r2SCAN ΔSCF on r2SCAN+rVV10 geometries run on (111)-oriented CoSi₂ with a bare surface ending in the atomic planes Si, Co, Si, Al atom (bonded to 3 C, and to Si and Co of the surface) of intact adsorbed AlMe3, coverage = 0.91/nm2 (remark: its lab check passed, but had no case like this; its calibration, in a metal, may not carry over; at best metastable, as a reacted form is lower) finished: core-level Al 2p3/2 binding energy (from the Fermi level, calibrated to one measured line) = 72.51 eV
PBEsol ΔSCF on r2SCAN+rVV10 geometries run on bare (0001) surface of α-Al₂O₃, surface Al atom (bonded to 5 O; 0.7 Å below the adsorbate-free surface's top heavy atom) beside reacted InMe3 (split into CH3In (on O) and 2 × CH3 (on Al)), coverage = 0.73/nm2 (remark: its lab check passed, but had no case like this; its calibration, in a metal, may not carry over; other products may be lower) finished: core-level Al 2p3/2 binding energy (from the vacuum level of the adsorbate-free surface, calibrated to one measured line) = 78.35 eV
PBEsol ΔSCF on r2SCAN+rVV10 geometries run on α-quartz SiO2(0001) with 9.7 geminal silanols per nm², Al atom (bonded to 3 C, and to O of the surface) of intact adsorbed AlMe3, coverage 0.70 per nm² (remark: its lab check passed, but had no case like this; its calibration, in a metal, may not carry over) finished: core-level Al 2p3/2 binding energy (from the vacuum level of the adsorbate-free surface, calibrated to one measured line) = 77.81 eV
PBEsol ΔSCF on r2SCAN+rVV10 geometries run on clean (110) surface of RuAl, surface Al atom (bonded to 6 Ru and 2 Al, and to Mo of the adsorbate; 0.3 Å below the adsorbate-free surface's top heavy atom) beside intact adsorbed MoCl5, coverage = 1.00/nm2 (remark: its lab check passed, but had no case like this; its calibration, in a metal, may not carry over; at best metastable, as a reacted form is lower) finished: core-level Al 2p3/2 binding energy (from the Fermi level, calibrated to one measured line) = 71.50 eV
PBEsol ΔSCF on r2SCAN+rVV10 geometries run on clean (110) surface of NiAl, surface Al atom (bonded to 6 Ni and 4 Al, and to Br of the adsorbate; 0.1 Å above the adsorbate-free surface's top heavy atom; one of 4 alike) beside intact adsorbed TiBr4, coverage = 1.08/nm2 (remark: its lab check passed, but had no case like this; its calibration, in a metal, may not carry over) finished: core-level Al 2p3/2 binding energy (from the Fermi level, calibrated to one measured line) = 72.80 eV
RPBE ΔSCF on r2SCAN+rVV10 geometries run on pristine Al(111), surface Al atom (bonded to 6 Al, and to C of the adsorbate; 0.3 Å above the adsorbate-free surface's top heavy atom) beside intact adsorbed acetylacetone (enol), coverage = 0.91/nm2 (remark: its lab check passed, but had no case like this) finished: core-level Al 2p3/2 binding energy (from the Fermi level, calibrated to one measured line) = 72.64 eV, core-level Al 2p3/2 binding-energy shift (relative to the substrate's own line) = 0.00 eV
PBEsol ΔSCF on r2SCAN+rVV10 geometries run on bare AlN(10-10), surface Al atom (bonded to 3 N, and to C of the adsorbate; 0.2 Å above the adsorbate-free surface's top heavy atom) beside reacted SiMe4 (split into C3H9Si (on Al and N) and CH3 (on Al)), coverage 1.08 per nm² (remark: its lab check passed, but had no case like this; its calibration, in a metal, may not carry over; other products may be lower) finished: core-level Al 2p3/2 binding energy (from the vacuum level of the adsorbate-free surface, calibrated to one measured line) = 77.78 eV
HSE06 ΔSCF on r2SCAN+rVV10 geometries run on bare Si(100) p(2×2) surface with tilted dimers, Al atom (bonded to C and 2 Cl, and to Si of the surface) of intact adsorbed AlMeCl2, coverage = 0.85/nm2 (remark: its lab check passed, but had no case like this; its calibration, in a metal, may not carry over; at best metastable, as a reacted form is lower) finished: core-level Al 2p3/2 binding energy (from the vacuum level of the adsorbate-free surface, calibrated to one measured line) = 79.35 eV
PBEsol ΔSCF on r2SCAN+rVV10 geometries run on pristine Ru(0001), Al atom (bonded to 3 C, and to 3 Ru of the surface) of intact adsorbed AlMe3, coverage = 0.99/nm2 (remark: its lab check passed, but had no case like this; its calibration, in a metal, may not carry over; at best metastable, as a reacted form is lower) finished: core-level Al 2p3/2 binding energy (from the Fermi level, calibrated to one measured line) = 72.55 eV
PBEsol ΔSCF on r2SCAN+rVV10 geometries run on pristine Co(0001), Al atom (in AlCl; bonded to Cl, and to 3 Co of the surface) of reacted AlCl3 (split into AlCl (on Co) and 2 × Cl (on Co)), coverage = 1.19/nm2 (remark: its lab check passed, but had no case like this; its calibration, in a metal, may not carry over; other products may be lower) finished: core-level Al 2p3/2 binding energy (from the Fermi level, calibrated to one measured line) = 73.02 eV
r2SCAN ΔSCF on r2SCAN+rVV10 geometries run on InGaZnO₄ (amorphous, bare surface), Al atom (bonded to 3 C, and to O of the surface) of intact adsorbed AlEt3, coverage = 0.86/nm2 (remark: its lab check passed, but had no case like this; one small patch, and a learned potential made the glass; its calibration, in a metal, may not carry over; at best metastable, as a reacted form is lower) finished: core-level Al 2p3/2 binding energy (from the vacuum level of the adsorbate-free surface, calibrated to one measured line) = 78.70 eV
r2SCAN ΔSCF on r2SCAN+rVV10 geometries run on pristine Mo(110), Al atom (bonded to 3 Cl, and to 2 Mo of the surface) of intact adsorbed AlCl3, coverage = 0.89/nm2 (remark: its lab check passed, but had no case like this; its calibration, in a metal, may not carry over; at best metastable, as a reacted form is lower) finished: core-level Al 2p3/2 binding energy (from the Fermi level, calibrated to one measured line) = 73.72 eV